r²SCAN run on AgCuAl2Te4 [I-4] finished: average volume per atom = 29.0 Å^3/atom
r²SCAN run on La2MnTiO6 [P21/c], (11-3) surface finished: surface energy σ = 1.08 J/m²
r²SCAN run on HfIrCu intermetallic [Pnma] finished: intrinsic resistivity at 300 K = 30.7 μΩ-cm
r²SCAN run on La3Pd6Ga2 intermetallic [Im-3m] finished: shear modulus = 38 GPa, tensile modulus = 98 GPa
r2SCAN+rVV10 run on MgHg2ZnSe4 (magnesium mercury zinc selenide) [I-4] finished: computed band gap = 0.83 eV
r2SCANh run on TlTiTaO5 (thallium titanium tantalum oxide) [Pnma] finished: electronic contribution to the dielectric constant = 4.66, minimum optical phonon frequency at q = 0 = -16 cm-1, highest optical phonon frequency for q → 0 including the nonanalytic term = 960 cm-1
r²SCAN run on ScMoGe (scandium molybdenum germanide) [Pnma] finished: average volume per atom = 17.5 Å^3/atom
r2SCAN, intrinsic part, bands filled at 300 K run on Mo2Ga2C (molybdenum gallium carbide) [P6_3/mmc] finished: r2SCAN spin Hall conductivity with spin polarization parallel to the spin current = 23 ħ/e S/cm, spin Hall conductivity σ_SH from the r2SCAN meta-GGA = 25 ħ/e S/cm